Calculated properties

We ran r2SCAN on Ce-substituted Pca2₁ HfO2, 12.5% of cation sites (polar-phase (001) in-plane lattice, ε∥ = 0%, this phase in its lowest-energy epitaxial orientation, single quasirandom Hf28Ce4O64 supercell) (remark: not checked against measurements) and found that its ΔE relative to the polar Pca2_1 film is 0.0 meV per formula unit.
When Ba-doped antipolar orthorhombic Pbca Hf0.5Zr0.5O2 with 3.12% Ba on the cation sites and 1.56% charge-compensating O vacancies on the O sites (polar-phase (111) in-plane lattice, ε∥ = +3%, this phase in its lowest-energy epitaxial orientation, single quasirandom Zr16Hf15BaO63 supercell) is calculated with r2SCAN+rVV10 (remark: not checked against measurements), the ΔE relative to the polar Pca2_1 film is 2.4 meV per formula unit.